DFT results

GeSiTe3 (P-31m), neutral Ge vacancy by r2SCAN+rVV10 with the RPA's correction -> energy of a vacancy of Ge with the RPA's correction 1.42 eV